DFT results

compound & system & theory & remark & result \\
\hline
CH$_{3}$F* dissociation to CH$_{3}$* + F* on Si-terminated RhSi(011), a MnP-type structure indexed with b < a < c & - & harmonic transition-state theory on r2SCAN+rVV10//rev-vdW-DF2 & the same calculation in rev-vdW-DF2 missed its lab check on barriers; a structure isn't fully relaxed & base-10 logarithm of the forward reaction rate constant in s⁻¹ at 200 °C 8.4; base-10 logarithm of the forward reaction rate constant in s⁻¹ at 300 °C 9.2; base-10 logarithm of the forward reaction rate constant in s⁻¹ at 400 °C 9.7; common logarithm of the rate constant of the back reaction in s⁻¹ per site, at 300 °C and unit coverages -15.0; log10 of the reactive sticking probability at 300 °C -2.4 \\
the gas-phase ion-pair formation e⁻ + SbH2(NHMe) → SbH2⁻ + NHMe⁺ (rearranged) + e⁻ & - & PBE0-D3(BJ)//ωB97X-D3(BJ) & not checked against measurements & minimum energy thermochemically required for the reaction at 0 K 7.01 eV \\
α-cristobalite SiO$_{2}$(101) surface with a single-silanol density of 4.9 nm⁻² & reaction O-HfI3* + H2O + H2O → O-HfI2(OH)* + HI + H2O (co-reactant's ligand exchange; following O-H* + HfI4 → O-HfI3* + HI; the grafted Hf is bonded to one O and one OH of the surface), in-plane supercell area 1.63 nm² & RPBE//r2SCAN+rVV10 & not checked against measurements & E$_{ads}$ of both co-adsorbed molecules before reaction (negative if bound) -0.73 eV; energy of reaction between isolated reactants and isolated products -0.04 eV \\
O⁻ production by DEA to gas-phase TiOI with TiI as the neutral fragment & - & B2GP-PLYP-D3(BJ)//ωB97X-D3(BJ) & not checked against measurements & minimum energy thermochemically required for the reaction at 0 K 5.89 eV \\